Calculated properties

We ran r²SCAN on orthorhombic ZnAgPS4(100) surface (Pna2_1) (terminated by 2 S over Zn) and found that its mean in-plane tensile surface stress is 0.2 N/m. When trigonal Ir2Ba4O9(10-10) surface (P-3m1) (terminated by half a layer of O over O) is calculated with r²SCAN, the mean in-plane tensile surface stress is 0.9 N/m.